Simulation summary

At the r²SCAN level, monoclinic Cs2RbSrSiS4I in P21/c shows a K_0 of 16 GPa.

At the r2SCAN+rVV10 level, orthorhombic CdAl2SiN4 in Pnma shows a K_0 of 196 GPa.

At the r2SCAN+rVV10 level, TaFeRuIn in F-43m shows a K_0 of 170 GPa.

At the r2SCAN+rVV10 level, rhombohedral In3TaS2 in R3m shows a K_0 of 59 GPa.

At the r²SCAN level, monoclinic NaSbP2S6 in P21 shows a K_0 of 17 GPa.

At the r2SCAN+U level, tetragonal CsTlCu2O2 in P-4 shows a K_0 of 17 GPa.

According to r2SCAN+U, triclinic NaTaMoO6 in P1 has a K_0 of 91 GPa.

According to r2SCAN+rVV10, NaHgAsS4 in I-4 has a K_0 of 27 GPa.

According to r2SCAN+U+rVV10, rhombohedral Cr3VO6 in R32 has a K_0 of 236 GPa.

In the lab, Zr (P63/mmc) shows a bulk modulus of 89.8 GPa. According to r²SCAN, α-Zr has a K_0 of 95 GPa.

At the r²SCAN level, rhombohedral PdSi12As6 in R-3 shows a K_0 of 66 GPa.

At the r2SCAN+rVV10 level, orthorhombic SnBiPS in Pmn21 shows a K_0 of 30 GPa.